| Crystal | Symmetry | Case | Functional | Remark | Ratio to the clean film's ballistic conductance (along the same crystal direction) |
|---|---|---|---|---|---|
| cubic rhodium | Fm-3m | free-standing (100) nanofilm (thickness 0.76 nm), 4 atomic layers, with 6.9 Cl atoms/nm² adsorbed in an ordered layer on the top face, 300 K, current along [011] | RPBE on rescaled r2SCAN geometries | not checked against measurements; for the clean film: functionals differ widely on its moments | 0.686 |
| hexagonal molybdenum phosphide | P-6m2 | free-standing (0001) nanofilm (thickness 0.8 nm), 5 atomic layers, both faces Mo-terminated, with 5.5 Cl atoms/nm² adsorbed in an ordered layer on the top face, 300 K, current along [11-20] | RPBE on rescaled r2SCAN geometries | not checked against measurements; the adsorbed atoms are so close that they probably repel and overlap; for the clean film: functionals differ widely on its moments | 0.715 |
| cubic iridium | Fm-3m | free-standing (110) nanofilm (thickness 1.09 nm), 8 atomic layers, with 9.5 F atoms/nm² adsorbed in an ordered layer on the top face, 300 K, current along [1-10] | RPBE on rescaled r2SCAN geometries | not checked against measurements; functionals differ widely on its moments; for the clean film: a lower magnetic state may have been missed | 0.802 |
| cubic nickel monoaluminide | Pm-3m | free-standing (100) nanofilm (thickness 0.72 nm), 5 atomic layers, both faces Al-terminated, with 6.1 O atoms/nm² adsorbed in an ordered layer on the top face, 300 K, current along [011] | RPBE on rescaled r2SCAN geometries | not checked against measurements; for the clean film: a slightly lower magnetic state may exist | 0.693 |